Calculated properties

1. Ca$_{2}$PdPt$_{3}$Ga$_{4}$ in P$\bar{4}$m2, no. 115: r²SCAN avg. Bader charge (Ca) 1.46 e, avg. Bader charge (Pd) -0.56 e, avg. Bader charge (Pt) -1.39 e, avg. Bader charge (Ga) 0.45 e
2. C$_{5}$H$_{6}$N$_{10}$O in P$\bar{1}$, no. 2: r2SCAN+rVV10 avg. Bader charge (C) 1.20 e, avg. Bader charge (H) 0.46 e, avg. Bader charge (O) -0.34 e, avg. Bader charge (N) -0.84 e
3. Sr$_{2}$Pt$_{4}$As$_{2}$P in I$\bar{4}$m2, no. 119: r²SCAN avg. Bader charge (Sr) 1.44 e, avg. Bader charge (Pt) -0.59 e, avg. Bader charge (As) -0.15 e, avg. Bader charge (P) -0.24 e
4. RhPt$_{3}$Ga$_{2}$ in Pmc2$_{1}$, no. 26: r²SCAN avg. Bader charge (Rh) -0.20 e, avg. Bader charge (Pt) -0.53 e, avg. Bader charge (Ga) 0.89 e
5. ordered NaMg$_{0.5}$Zn$_{0.5}$Sb in Ibam, no. 72: r2SCAN+rVV10 avg. Bader charge (Na) 0.83 e, avg. Bader charge (Mg) 1.55 e, avg. Bader charge (Zn) 0.25 e, avg. Bader charge (Sb) -1.73 e
6. PdAg4Au5 in P-1: r²SCAN avg. Bader charge (Pd) -0.06 e, avg. Bader charge (Ag) 0.20 e, avg. Bader charge (Au) -0.14 e
7. ScNiPtZn in I$\bar{4}$m2, no. 119: r²SCAN avg. Bader charge (Sc) 1.60 e, avg. Bader charge (Ni) -0.34 e, avg. Bader charge (Pt) -1.42 e, avg. Bader charge (Zn) 0.16 e
8. CuGaTeS in Cc: r²SCAN avg. Bader charge (Cu) 0.39 e, avg. Bader charge (Ga) 0.98 e, avg. Bader charge (Te) -0.47 e, avg. Bader charge (S) -0.90 e
9. BaScPd$_{2}$Ga$_{2}$ in P$\bar{3}$m1, no. 164: r²SCAN avg. Bader charge (Ba) 1.25 e, avg. Bader charge (Sc) 1.59 e, avg. Bader charge (Pd) -1.21 e, avg. Bader charge (Ga) -0.21 e
10. Ta2MnB2 in P4/mbm: r²SCAN avg. Bader charge (Ta) 1.34 e, avg. Bader charge (Mn) 0.02 e, avg. Bader charge (B) -1.35 e
11. Mg$_{2}$MoRu in P4mm, no. 99: r²SCAN avg. Bader charge (Mg) 1.41 e, avg. Bader charge (Mo) -0.98 e, avg. Bader charge (Ru) -1.85 e
12. Ba$_{2}$SrSeO$_{6}$ in Fm$\bar{3}$m, no. 225: r²SCAN avg. Bader charge (Ba) 1.59 e, avg. Bader charge (Sr) 1.58 e, avg. Bader charge (Se) 2.90 e, avg. Bader charge (O) -1.28 e
13. Ni$_{2}$As in P4/nmm, no. 129: r²SCAN avg. Bader charge (Ni) 0.14 e, avg. Bader charge (As) -0.28 e
14. HfNb6Mo2 in C2/m: r²SCAN avg. Bader charge (Hf) 0.95 e, avg. Bader charge (Nb) 0.13 e, avg. Bader charge (Mo) -0.86 e
15. Y$_{3}$SbSe$_{2}$ in Immm, no. 71: r2SCAN+rVV10 avg. Bader charge (Y) 1.71 e, avg. Bader charge (Sb) -1.89 e, avg. Bader charge (Se) -1.62 e
16. GeV$_{4}$Se$_{8}$ in I$\bar{4}$m2, no. 119: r²SCAN avg. Bader charge (Ge) 0.92 e, avg. Bader charge (V) 1.36 e, avg. Bader charge (Se) -0.79 e
17. Fe$_{4}$Pd$_{5}$Pt$_{2}$ in C2/m, no. 12: r²SCAN avg. Bader charge (Fe) 0.74 e, avg. Bader charge (Pd) -0.33 e, avg. Bader charge (Pt) -0.66 e
18. C10H6Br2O2S3 in P-1: r2SCAN+rVV10 avg. Bader charge (C) -0.11 e, avg. Bader charge (H) 0.11 e, avg. Bader charge (O) -1.38 e, avg. Bader charge (S) 1.07 e, avg. Bader charge (Br) 0.01 e
19. Mg$_{14}$AgGa in Amm2, no. 38: r²SCAN avg. Bader charge (Ag) -2.54 e, avg. Bader charge (Ga) -2.35 e
20. ordered Sr$_{0.5}$Ca$_{0.5}$ in P4/mmm, no. 123: r²SCAN avg. Bader charge (Sr) 0.79 e, avg. Bader charge (Ca) -0.79 e
21. Zr$_{6}$IrN$_{4}$ in Cmcm, no. 63: r²SCAN avg. Bader charge (Zr) 1.74 e, avg. Bader charge (Ir) -2.60 e, avg. Bader charge (N) -1.96 e
22. Pd2Cu3Zn3 in Pmmm: r²SCAN avg. Bader charge (Pd) -0.53 e, avg. Bader charge (Cu) 0.02 e, avg. Bader charge (Zn) 0.33 e
23. FrBi(SO$_{4}$)$_{2}$ in R$\bar{3}$, no. 148: r²SCAN avg. Bader charge (Fr) 0.95 e, avg. Bader charge (Bi) 2.21 e, avg. Bader charge (S) 4.06 e, avg. Bader charge (O) -1.41 e
24. Ba$_{4}$PdSI$_{2}$ in P2/m, no. 10: r2SCAN+rVV10 avg. Bader charge (Ba) 1.26 e, avg. Bader charge (Pd) -1.79 e, avg. Bader charge (S) -1.53 e, avg. Bader charge (I) -0.87 e
25. CaZn$_{2}$Al$_{5}$ in Immm, no. 71: r²SCAN avg. Bader charge (Ca) 1.38 e, avg. Bader charge (Zn) -1.83 e, avg. Bader charge (Al) 0.46 e
26. AgFe$_{2}$I$_{6}$Cl$_{2}$ in P$\bar{3}$, no. 147: r2SCAN+U+rVV10 avg. Bader charge (Ag) 0.45 e, avg. Bader charge (Fe) 1.26 e, avg. Bader charge (I) -0.31 e, avg. Bader charge (Cl) -0.55 e
27. K$_{8}$Bi$_{2}$Se in Immm, no. 71: r2SCAN+rVV10 avg. Bader charge (K) 0.71 e, avg. Bader charge (Bi) -2.05 e, avg. Bader charge (Se) -1.60 e
28. BaAu2GeSe4 in I222: r2SCAN+rVV10 avg. Bader charge (Ba) 1.53 e, avg. Bader charge (Au) -0.04 e, avg. Bader charge (Ge) 1.01 e, avg. Bader charge (Se) -0.61 e
29. YTi$_{2}$Pd$_{8}$ in C2/m, no. 12: r²SCAN avg. Bader charge (Y) 1.73 e, avg. Bader charge (Ti) 1.56 e, avg. Bader charge (Pd) -0.61 e
30. NiPdCu$_{2}$ in P4/mmm, no. 123: r²SCAN avg. Bader charge (Ni) 0.05 e, avg. Bader charge (Pd) -0.29 e, avg. Bader charge (Cu) 0.12 e
31. EuRu(PO4)2 in C2/m: r²SCAN avg. Bader charge (Eu) 2.02 e, avg. Bader charge (Ru) 1.86 e, avg. Bader charge (P) 3.87 e, avg. Bader charge (O) -1.45 e
32. MgPtO$_{2}$ in Cmmm, no. 65: r²SCAN avg. Bader charge (Mg) 1.75 e, avg. Bader charge (Pt) 0.81 e, avg. Bader charge (O) -1.28 e